{"formula": "clean NiSi(010) (Pnma setting, b the shortest axis)", "case": "surface Ni atom (bonded to 5 Si, and to Hf of the adsorbate; 0.2 Å below the adsorbate-free surface's top heavy atom) beside intact adsorbed HfCl4, at a coverage of 0.89/nm²", "xc": "RPBE ΔSCF on r2SCAN+rVV10 geometries", "remark": "its lab check passed, but had no case like this; the thin slab distorts; the surface is metastable, as it has a lower form", "XPS chemical shift of Ni 2p3/2 from the substrate component [eV]": 0.11}